Simulation summary

Calculations on TaO2H in #123 with HSE06@PBE yield a computed VBM–CBM gap of 2.79 eV.

With rigid-ion Morse (force field), we obtain for NiO in #166 ((11-20) biaxial strain, ε∥ = +3%, ε⊥ = 0) an E(ε) − E(0) of 21.78 meV per atom and an average in-plane stress (tensile positive) of 11.72 GPa.